Computed values

ScVIr<sub>6</sub> (space group P4/mmm, tetragonal) by DFT (PBEsol) -> density of states within about 0.4 eV of the Fermi level 0.771 states/eV per atom, energy of mixing from VIr3 and ScIr3 in the Pm-3m structure -17.44 meV/atom